compound	space group	case	functional	remark	result
Σ11 (113)[1-10] symmetric tilt grain boundary in rock-salt TiC	-	-	r²SCAN + Landauer transport	this method missed its lab check on pure metals' clean boundaries	specific resistance 19.3 fΩ m²; mean electron reflection probability 86.2 %; Landauer conductance per area 0.04463 ×10¹⁵ S/m²
hydroxylated monoclinic HfO2(-111), with 2.3 terminal OH and 2.3 bridging OH per nm²	-	Al atom (bonded to 3 C, and to O of the surface) of intact adsorbed AlEt3, coverage 0.76 per nm²	r²SCAN ΔSCF on r²SCAN+rVV10 geometries	not checked against measurements; a bond of the surface opens	core-level Al 2p3/2 binding-energy shift (relative to Al bonded to 3 C in gaseous AlEt3) -1.57 eV; initial-state part of the Al 2p3/2 shift (relative to Al bonded to 3 C in gaseous AlEt3) -0.25 eV; final-state (screening) part of the Al 2p3/2 shift (relative to Al bonded to 3 C in gaseous AlEt3) -1.32 eV
tetragonal zirconium trialuminide (Al3Zr)	#139	Si replacing Al, Al 4d site, D0_23 structure	r²SCAN + defect scattering theory	not checked against measurements	residual resistivity in the dilute limit (averaged over directions) 2.25 μΩ cm per at.%; residual resistivity in the dilute limit (along a) 1.10 μΩ cm per at.%; residual resistivity in the dilute limit (along c) 4.56 μΩ cm per at.%
Si(GeH3)(OH)2–GeH3 + H2O (aqueous Si–Ge cleavage, SiGe cluster model)	-	associative reaction in pure water with 3 more waters included explicitly	ωB97M-V/SMD//B3LYP-D4	this method missed its lab check	electronic energy of the reactant complex relative to the separated reactants -40.3 kJ/mol; electronic energy of the first transition state relative to the separated reactants (Si-O forms and H transfer) 22.1 kJ/mol; electronic energy of the first intermediate relative to the separated reactants (adduct) 20.2 kJ/mol; electronic energy of the second transition state relative to the separated reactants (Si-Ge breaks) 22.1 kJ/mol; electronic energy of the second intermediate relative to the separated reactants (with the bond broken and a new group on the center) 2.9 kJ/mol; electronic energy of the third transition state relative to the separated reactants (H transfer) 7.4 kJ/mol
Cl2 adsorbed on H-terminated Si(111), with one H on each top Si atom	-	coverage 0.87 per nm², reacted: split into 2 × Cl (on Si), 1 Cl-Cl bond opened	HSE06-D3//r²SCAN+rVV10	not checked against measurements; other products may be lower	reactive adsorption energy from the gas (negative if exothermic) -2.54 eV
the reaction Mo(N(CH3)2)4* → Mo(N(CH3)2)3* + N(CH3)2* on Mo/N-terminated β-Mo2N(001)	-	-	harmonic transition-state theory on optB88-vdW//rev-vdW-DF2	the same calculation in rev-vdW-DF2 missed its lab check on barriers	log10 of the forward rate constant in s⁻¹ (200 °C) 11.7; log10 of the forward rate constant in s⁻¹ (300 °C) 11.9; log10 of the forward rate constant in s⁻¹ (400 °C) 12.1; log10 of the backward rate constant in s⁻¹ (300 °C, per site at unit coverages) -2.1; log10 of the reaction probability per collision from the gas (300 °C) 0.0
Al(Me-amd)(C2H5)(a) → Al(C2H5)(a) + Me-amd(a) over IrAl(110) with Al/Ir termination	-	Me-amd: N,N'-dimethylacetamidinate	RPBE//rev-vdW-DF2	this method puts whole depositions too far uphill	reaction energy (each species adsorbed separately) -0.34 eV
gas-phase electron–TeOCl collision process yielding the TeO⁺ fragment ion, a neutral Cl atom and 2 free electrons	-	-	ωB97M-V//ωB97X-D3(BJ)	not checked against measurements	thermochemical threshold energy at 0 K 11.89 eV